Crystal & Symmetry & Case & Method & Remark & Surface energy [J m-2] \\
\hline
Ba2CaReO6 & I4/m & (100) surface, 11.8 Å film & optB88-vdW & doubtful: it includes the strain energy of another functional's geometry & 1.26 \\
Hf2AlB6 & P6/mmm & (10-10) surface, 9.2 Å film & PET-OMat-S (machine-learned potential) & - & 2.98 \\